[r²SCAN] ZnMo3S4 (space group P1): energy of formation = -0.8 eV/atom
[r2SCAN0] Ba26HfCO26 (space group Fm-3m): energy of formation = -2.6 eV/atom
[r²SCAN] Na10TaGaP6 (space group Pc): energy of formation = -0.6 eV/atom
[r²SCAN] Sc2ZrWReOs3 (space group Pmm2): energy of formation = -0.4 eV/atom
[r2SCAN+D4] Hf3TiPo2 (space group P4mm): energy of formation = -0.4 eV/atom
[r2SCAN+rVV10] Ba6Ti3O10(O2)2 (space group C2/c): energy of formation = -3.1 eV/atom
[r2SCAN+rVV10] Nb2Mo2O11 (space group C2/m): energy of formation = -2.5 eV/atom
[HSE] K3Zr(SO4)3F (space group R3): energy of formation = -2.0 eV/atom
[r²SCAN] ZrTa3C3As2 (space group P2/m): energy of formation = -0.6 eV/atom
[r2SCAN+rVV10] In2Ta3HSe6 (space group P-3c1): energy of formation = -0.7 eV/atom
[r2SCAN+rVV10] GeS (space group P21/m): energy of formation = -0.3 eV/atom; vs measured: GeS (Pnma): formation enthalpy -69 kJ/mol (298 K)
[r²SCAN] K3Sr5Ge4Ta4O24 (space group R-3m): energy of formation = -2.7 eV/atom
[r²SCAN] Na3GaAs2 (space group Ibam): energy of formation = -0.6 eV/atom
[r²SCAN] Hf3Co4Si4 (space group Immm): energy of formation = -0.7 eV/atom
[r2SCAN+U] brownmillerite Sr2FeScO5: energy of formation = -3.0 eV/atom
[r²SCAN] Bi2PtO4 (space group P4/ncc): energy of formation = -1.1 eV/atom
[r2SCAN+rVV10] Rb8Hg4InVSi2Te16 (space group P-42m): energy of formation = -0.7 eV/atom
[r2SCAN+rVV10] Y6C5 (space group C2/m), treated as non-magnetic: energy of formation = -0.4 eV/atom
[GGA-PBEsol] Hf2Zr2C3Bi2 (space group P-3m1): energy of formation = -0.8 eV/atom
[r2SCAN+rVV10] Ag13Cu10Te3I21 (space group Pmm2): energy of formation = -0.2 eV/atom
[r²SCAN] K2NiF4-type C2S (space group I4/mmm): energy of formation = -3.2 eV/atom; vs measured: Ca2SiO4 (β (larnite), P21/c): formation enthalpy -2255 kJ/mol (298.15 K)
[r2SCAN+rVV10] NbSeS (space group Pnma): energy of formation = -1.1 eV/atom
[r2SCAN+rVV10] Na3Pr2YO6 (space group C2/m): energy of formation = -2.9 eV/atom
[r2SCAN+rVV10] K2Sc9Te12 (space group P-31m): energy of formation = -1.4 eV/atom
[r2SCAN+rVV10] LiAuSc6I12 (space group R-3): energy of formation = -1.3 eV/atom
[GGA-PBEsol] KBaBiZrO6 (space group F-43m): energy of formation = -2.3 eV/atom
[r²SCAN] Fe17Pt2 (space group Fmmm): energy of formation = 0.0 eV/atom
[r²SCAN] Cu15Al15TeS29 (space group Pm), treated as non-magnetic: energy of formation = -0.9 eV/atom
[r2SCANh] Zn8Ta7O24(HCO3) (space group Pm): energy of formation = -2.3 eV/atom
[r²SCAN] LiMgHf3N4 (space group R3m): energy of formation = -1.4 eV/atom
[HSE] Ag15Ge2P15N32 (space group P1): energy of formation = -0.1 eV/atom
[r²SCAN] Nb2Ni8TlSb2 (space group I4/mmm): energy of formation = -0.2 eV/atom